DFT results

BaBi2CaI2O4 [#38] was studied in r²SCAN, where its electron band mass equals 0.60 mₑ.